Computed values

* AsInSeZn (#24): r2SCAN meta-GGA mean atomic volume 25.7 Å³/atom